First-principles data

one Cs atom on free-standing monolayer 1T-PtS2 with two S vacancies, one in each face and as close as they can be, where it lands, in a periodic sheet of 46 atoms
functional: r2SCAN+rVV10
highest filled level relative to the vacuum (on the atom's side): -4.48 eV
lowest empty level relative to the vacuum (on the atom's side): -3.91 eV